Within r²SCAN, a neutral Ta vacancy (V_Ta) (site 2 of 5) in ordered Ta7W0.5Mo0.5 (P4/mmm, tetragonal) (32-atom cell) is found to have a density of electronic states g(E) within roughly 0.4 eV on either side of the Fermi level of 1.112 states/eV per atom.
Within HSE06, the (001) surface of Ba3Ag4Sn2 (C2/m) (9.3 Å film) (remark: doubtful: it includes the strain energy of another functional's geometry) is found to have a specific surface energy of 0.44 J/m².
Within r²SCAN, a neutral Si vacancy (V_Si) (5-fold site) in La2Ir4GeSi3 (P-4m2, tetragonal) (30-atom cell) is found to have an average displacement of first-nearest-neighbor atoms away from the defect site of 0.088 Å and a max. displacement of host atoms of 0.380 Å.
Within r²SCAN, Y8FeSb3Te2Se2 (C2/m, monoclinic) is found to have an atomic volume of 27.7 Å³/atom.
Within PBEsol, neutral interstitial H (H_i) in GeSi13 (C2, monoclinic) (56-atom cell, Ge-rich) is found to have a formation enthalpy of 1.33 eV.
Within PBEsol, a (100)-oriented surface of terbium scandium germanide TbScGe (I4/mmm, tetragonal) (8.4 Å film) is found to have a specific surface energy of 1.33 J/m².
Within HSEsol, an O atom occupying a N lattice site (O_N) (next to 1 In and 3 Zn) in Zn3In2Ge3N8 (Cmm2, orthorhombic) (1 in 16) is found to have a density of electronic states g(E) within roughly 0.4 eV on either side of the Fermi level of 0.069 states/eV per atom.
A Fe atom occupying a Cu lattice site (Fe_Cu) in Cu2ZnSiSe4 (copper zinc silicon selenide) (Pmn21, orthorhombic) (1 in 8) was studied in GW (G0W0@r²SCAN), where its computed widest gap in the density of states around EF equals 0.897 eV and its computed energy gap between occupied and unoccupied states equals 0.000 eV. Experimentally, undoped Cu2ZnSiSe4 (wurtz-stannite, Pmn21) has a band gap of 2.2 eV (indirect, E parallel to c, extrapolated to 0 K).
Within r²SCAN, an Ir atom occupying an Y lattice site (Ir_Y) in YB6 (yttrium hexaboride) (Pm-3m, cubic) (1 in 4) is found to have a density of electronic states g(E) within roughly 0.4 eV on either side of the Fermi level of 0.131 states/eV per atom.
Within SOGGA, intermetallic RuRhZnSn(110) surface (F-43m, cubic) (4.4 Å film) (remark: doubtful: it includes the strain energy of another functional's geometry) is found to have a specific surface energy of 1.99 J/m².
A neutral Y vacancy (V_Y) (next to 6 Al and 1 Pt) in intermetallic Y4PtAl3 (Pmm2, orthorhombic) (32-atom cell, from the pure elements) was studied in r²SCAN+SOC (remark: doubtful: it includes the strain energy of another functional's geometry), where its formation enthalpy equals 2.84 eV.
Within HSE06, ordered Si0.5Sn0.5(11-20) surface (P63mc, hexagonal) (4.2 Å film, hydrogen-capped) is found to have a computed lowest direct bandgap of 3.712 eV.
Within r²SCAN+rVV10+SOC, ordered Hf0.5Zr1.5Au(110) surface (P4mm, tetragonal) (4.6 Å film) (remark: doubtful: it includes the strain energy of another functional's geometry) is found to have a specific surface energy of 2.03 J/m².
the hafnium platinum silicide Hf2PtSi2 (P4/mbm, tetragonal) was studied in HSE06, where its density of electronic states g(E) within roughly 0.2 eV on either side of the Fermi level equals 0.320 states/eV per atom.
A (11-20)-oriented surface of indium gallium aluminum arsenide InGaAlAs3 (P3m1, trigonal) (6.2 Å film) was studied in PET-MAD-S 1.6 (machine-learned potential), where its specific surface energy equals 0.70 J/m².
Within r²SCAN+D3(BJ)-ATM, a (001)-oriented surface of tantalum titanium oxide TaTi2O6 (P42/mnm, tetragonal) (13.4 Å film) is found to have a net magnetic moment μ of 0.11 μB per atom.
A neutral native Mg interstitial (Mg_i) in intermetallic SrMg4AgZn2 (R-3m, rhombohedral) (32-atom cell, from the pure elements) was studied in PBEsol, where its formation enthalpy equals 0.50 eV.
intermetallic Sc3HfCu2(110) surface (P4mm, tetragonal) (6.7 Å film) was studied in PBEsol, where its specific surface energy equals 1.40 J/m².
intermetallic Co3PdNi2(101) surface (P4/mmm, tetragonal) (9.8 Å film) was studied in PBEsol, where its ⟨dNN⟩ equals 2.397 Å, its distance between the top and bottom atomic planes of the slab equals 8.557 Å and its minimum atomic pair distance r_min equals 2.290 Å.
ordered Hf2Ge0.5Si0.5(101) surface (P4/mcc, tetragonal) (10.2 Å film) was studied in r²SCAN, where its ⟨dNN⟩ equals 2.727 Å, its distance between the top and bottom atomic planes of the slab equals 8.667 Å and its minimum atomic pair distance r_min equals 2.618 Å.
A neutral S vacancy (V_S) in Hf2TiS2Se4 (P-3m1, trigonal) (36-atom cell) was studied in MVS (remark: doubtful: the average over energy may be far from the value at the Fermi level itself, and can even change the other way), where its density of electronic states g(E) within roughly 0.4 eV on either side of the Fermi level equals 0.293 states/eV per atom.
A sheet of Ni5AsTe2 (I4/mmm) (1 layer) was studied in rMS-RPBEl, where its E_vac − EF equals 4.00 eV.
Within LDA, intermetallic Mg3Y2Sc(110) surface (P4/mmm, tetragonal) (5.2 Å film) is found to have an E_vac − EF of 2.98 eV.
Within rev-vdW-DF2, an Au atom occupying a Si lattice site (Au_Si) in 1T-silicon ditelluride (P-3m1, trigonal) (11.1% Au) is found to have a density of electronic states g(E) within roughly 0.4 eV on either side of the Fermi level of 0.472 states/eV per atom.
Within HSE06, a (001)-oriented surface of KFeCl4 (potassium tetrachloroferrate(III)) (P21/c, monoclinic) (4.9 Å film) is found to have an electron affinity (EA) of 4.58 eV.
Within r²SCAN+SOC, the (11-20) surface of LaAgPb (P63mc) (9.7 Å film) (remark: doubtful: it includes the strain energy of another functional's geometry) is found to have a specific surface energy of 1.01 J/m².
Within HSE06, ZrSnSiGeO8 (I-4m2, tetragonal) is found to have a Voigt–Reuss–Hill shear modulus of 92.95 GPa, a Young's modulus (Voigt–Reuss–Hill average) of 243.2 GPa, an elastic stiffness coefficient c11 of 366.5 GPa, an elastic stiffness coefficient c12 of 67.21 GPa, an elastic stiffness coefficient c13 of 152.3 GPa and an elastic stiffness coefficient c33 of 471.5 GPa.
Ga3B5In4P8As4 (C2, monoclinic) was studied in r²SCAN, where its average electron effective mass equals 0.36 mₑ.
Within HSE06, the (11-20) surface of Hf2PbC (P63/mmc) (8.3 Å film) is found to have an E_vac − EF of 3.72 eV.
intermetallic Pt2Au2Mg3Ag (R-3m, rhombohedral) was studied in BEEF-vdW (remark: doubtful), where its density of electronic states g(E) within roughly 0.4 eV on either side of the Fermi level equals 0.401 states/eV per atom.
Within r²SCAN, Hf3TiVN5 (R3m) is found to have a lattice parameter a of 3.126 Å and a c-axis lattice parameter of 37.68 Å.
Within PET-MAD-S 1.6 (machine-learned potential), Ga2In8As3PSb6 (Pm, monoclinic) is found to have an E_form of -0.26 eV/atom.